Simulation summary

DFT (LDA) run on Ga3PSb2 [Imm2], (100) surface, 6.2 Å film finished: electron affinity = 4.82 eV
DFT (LDA) run on beta-Si3N4 [P63/m], (0001) surface, 7.3 Å film finished: electron affinity = 4.20 eV [experiment: Si3N4 (amorphous): electron affinity 2.1 eV]
DFT (LDA) run on PbSnSeTe [R3m, rhombohedral], (11-20) facet, 4.4 Å slab finished: electron affinity = 3.92 eV
DFT-HSE06 run on ZnS, film, in (10-10) orientation,, film thickness ~10 Å finished: electron affinity = 3.10 eV
DFT-HSE06 run on hexagonal-diamond Ge, (10-10) facet, 17.3 Å thick hydrogen-passivated film (remark: doubtful: the step to a band edge, which was taken from another method's bands, may not hold here) finished: electron affinity = 3.51 eV
HSE06@PBE run on YBr3 [C2/m], sheet, 2 layers finished: electron affinity = 2.99 eV
DFT-r2SCAN run on InAl2AsSb2 [Cm, monoclinic], (010) facet, 6.6 Å slab finished: electron affinity = 4.69 eV
DFT-PBEsol run on cubic AlN [F-43m, cubic], (110) facet, 7.7 Å slab finished: electron affinity = 3.23 eV [experiment: AlN (P63mc): electron affinity 1.9 eV]
DFT (LDA) run on Zn3SSe2 [P3m1, trigonal], (11-20) facet, 6.0 Å slab finished: electron affinity = 3.90 eV
DFT-PBE run on Rb2NaCoF6 [Fm-3m, cubic], (110) facet, 6.1 Å slab finished: electron affinity = 5.35 eV
DFT-HSE06 run on Bi3SbTe4Se2, 2D sheet finished: electron affinity = 4.52 eV
HSE06@PBE run on ordered Si0.5Ge0.5O2 [Cmmm, orthorhombic], (100) facet, 9.2 Å slab finished: electron affinity = 4.99 eV
DFT-r2SCAN run on ordered Sn0.5Ge0.5N [Ima2, orthorhombic], (010) facet, 7.7 Å slab finished: electron affinity = 3.31 eV
WC run on ordered Cd0.5Zn0.5Te [P3m1, trigonal], (11-20) facet, 6.8 Å slab finished: electron affinity = 3.47 eV
RPBE run on TiSnS4 [P2/m, monoclinic], 2D sheet, thickness 1 layer finished: electron affinity = 6.07 eV
PBE+D3(BJ) run on SnPtSe4 [C2/m], sheet, 1 layer finished: electron affinity = 4.61 eV